First-principles data

crystal & system & functional & remark & result \\
\hline
L21 ScPd$_2$In & r2SCAN-relaxed structure & r2SCAN + spin-orbit coupling & the lattice has imaginary phonons at 295 K in one or more functionals & areal ballistic conductance for transport normal to the (001) plane 0.690 ×10¹⁵ S/m²; areal ballistic conductance for transport normal to the (110) plane 0.751 ×10¹⁵ S/m²; areal ballistic conductance for transport normal to the (111) plane 0.800 ×10¹⁵ S/m² \\
polar o-Hf$_{0.5}$Zr$_{0.5}$O$_2$ with 18.8% of the cations replaced by Lu and 4.69% of the O sites left vacant as compensation & stress-free, one Hf$_{13}$Zr$_{13}$Lu$_6$O$_{61}$ SQS, homogeneous ferroelectric reversal along the tetragonal-mediated path & HSE06 on r2SCAN+rVV10 geometries & not checked against measurements; the polar phase is strongly distorted; the tetragonal structure is distorted; the reversed state isn't stable & E$_b$ to reach the tetragonal phase 15.4 meV per formula unit \\
cyclo[C(CHCH$_2$)CHCHCHCHCH]_ads → cyclo[C(CHCH)CHCHCHCHCH]_ads + H_ads at the ruthenium (10$\bar{1}$1) surface & - & harmonic transition-state theory on optB88-vdW//rev-vdW-DF2 & the same calculation in rev-vdW-DF2 missed its lab check on barriers & log10 of the rate constant of the forward reaction in s⁻¹ at 200 °C 9.3; log10 of the rate constant of the forward reaction in s⁻¹ at 300 °C 10.0; log10 of the rate constant of the forward reaction in s⁻¹ at 400 °C 10.5; log10 of the reverse rate constant in s⁻¹ at 300 °C, per site at unit coverages 7.6; log10 of the reactive sticking probability at 300 °C 0.0 \\
process e⁻ + ZrCl$_2$(NH$_2$) → ZrCl$_2$ + NH$_2$⁻ (dissociative attachment, gas phase) & - & ωB97M-V//ωB97X-D3(BJ) & not checked against measurements & reaction threshold energy from thermochemistry at 0 K 3.89 eV \\
the reaction NHN* → NH* + N* on N/Ti-terminated TiN(100) & - & r2SCAN+rVV10//rev-vdW-DF2 & the same calculation in rev-vdW-DF2 missed its lab check; a much lower path may exist & intrinsic activation energy of the surface step, from the adsorbed reactant 1.97 eV \\
In in place of one Co atom 2.1 Å below the Al/Co-terminated CoAl(110) surface & - & rev-vdW-DF2 & metastable, as a structure with a displaced host atom lies over 1 eV lower & In height above the topmost atoms of the clean surface -1.85 Å; shift of In from its lattice site 0.29 Å; nearest-neighbor In–Al distance 2.61 Å; nearest-neighbor In–Co distance 2.62 Å; Bader effective charge of In -0.53 e; maximum atomic displacement d$_{max}$ in the host 0.50 Å \\
an isolated pair of neutral La and Tl atoms & lowest electronic state found, relative to the separate atoms & scalar-relativistic LDA & not checked against measurements & potential energy of interaction with the atoms 0.9 Å apart 578.3 eV; potential energy of interaction with the atoms 1 Å apart 364.0 eV; potential energy of interaction with the atoms 1.1 Å apart 232.3 eV \\
silicon-I & nearest-neighbor Ge$_{Si}$–Vac$_{Si}$ pair, charge -1, spin 3/2, about C3v symmetry, nucleus: Si with 4 Si at 2.36 to 2.37 Å, 2.37 Å from the atom with the most spin, mean of 3 alike & PBEsol on HSE06 geometries & the ground state is unsure & Voronoi spin population of the atom 0.045 electrons \\
bare Mo(110) & band of the in-plane vibration of H bonded to three Mo (mixed with the up-and-down vibration of H bonded to three Mo; 4 modes per cell) at the reacting site after the step H2 → H* + H* (H2 dissociates at a bond to H), 1.1 nm² cell & r2SCAN+rVV10 & such values missed their lab check in r2SCAN+rVV10; the product may have lower forms & harmonic vibrational frequency (intensity-weighted average) 801 cm⁻¹; harmonic frequency of the deuterated isotopologue (D replacing H) 567 cm⁻¹ \\
monoclinic zirconium dioxide & point defect O$_{i}$, charge -1, spin 1/2, about C1 symmetry, nucleus: Zr with 7 O at 2.06 to 2.29 Å, 3.19 Å from the atom with the most spin & HSE06 & this charge is never the stable one; the sign means little, as η is near 1 & ⁹¹Zr quadrupole coupling constant C$_Q$ -21.0 MHz; quadrupolar asymmetry parameter η$_Q$ 0.94 \\
gaseous BEt2Cl & name: chlorodiethylborane & binary-encounter-Bethe (BEB) theory on Hartree-Fock orbitals with an ωB97M-V threshold & not checked against measurements & maximum total electron ionization cross section σ$_{max}$ 15.8 Å²; electron energy E$_{max}$ at peak ionization cross section 74 eV \\
reaction Rh(cod)Cp(g) + 35/2 HCHO(g) → Rh(s) + 35/2 CO(g) + 13 CH4(g) & cod: 1,5-cyclooctadiene & r2SCAN+rVV10//rev-vdW-DF2 & this method missed its lab check, putting depositions too far uphill & ΔE$_{el}$ for the reaction -7.55 eV; Gibbs free energy of reaction at 200 °C and 1 bar partial pressure of each gas -16.27 eV; Gibbs free energy of reaction at 300 °C and 1 bar partial pressure of each gas -17.99 eV; Gibbs free energy of reaction at 400 °C and 1 bar partial pressure of each gas -19.68 eV \\
a-GaZnO (Ga:Zn = 1:1) & Zn atom (neighbours O at 1.90, 1.91, 1.91 and 2.35 Å; nearest metal Ga at 2.87 Å; 2.34 Å from the defect) at interstitial H (charge +1; as a hydroxyl; nearest metals Zn at 2.3 Å, Zn at 2.4 Å, Zn at 2.5 Å, Zn at 2.8 Å and Zn at 3.2 Å) & LAK on r2SCAN geometries & such values missed their lab check; a learned potential made the glass & C_Q(⁶⁷Zn) 42.7 MHz; η$_Q$ 0.22 \\
amorphous InGaZnO4 of low density (5.53 g/cm³) & Ga atom (bonded to 4 O; 3.66 Å from the defect) (the lower in shift of 2 such) at an O vacancy holding one H (charge +1; as H on metal; the missing O was bonded to 3 Ga and 1 Zn; nearest metals Ga at 2.1 Å, Zn at 2.2 Å, Ga at 2.4 Å, Ga at 2.5 Å and Ga at 3.1 Å) & r2SCAN & not checked against measurements; a learned potential made the glass; the structure isn't a minimum in HSE06; without the cell's charged background, about 0.2 eV higher per unit of positive charge; with the core hole its sign may differ & initial-state Ga 1s core-level binding energy shift relative to the Ga average in the defect-free film -0.14 eV; initial-state Ga 1s core-level shift (CLS) from the same atom's binding energy in the pristine structure 0.02 eV \\
gas-phase silylation Ru(EtCp)2 + SiH4 → Ru(EtCp)(SiH3) + EtCpH & EtCpH: 1-ethylcyclopentadiene & ωB97M-V//ωB97X-D3(BJ) & not checked against measurements & ΔH$_{rxn}$ at 298 K 300.8 kJ/mol; Gibbs free energy change for the reaction at 100 °C and 1 bar 275.2 kJ/mol; Gibbs free energy change for the reaction at 200 °C and 1 bar 268.0 kJ/mol; Gibbs free energy change for the reaction at 300 °C and 1 bar 260.8 kJ/mol; Gibbs free energy change for the reaction at 400 °C and 1 bar 253.5 kJ/mol \\
monoclinic HfO2(010) between Mo(110) electrodes & O atom (bonded to 4 Hf at 2.08 to 2.17 Å; 4.1 Å into the monoclinic HfO2(010) from the electrode's outer plane) in a stack & r2SCAN & one small model of the interface & oxygen net charge from Bader partitioning of the ground-state density -1.37 e; increase in electron population on the core-hole atom from states within about 1 eV of the Fermi energy 0.00 \\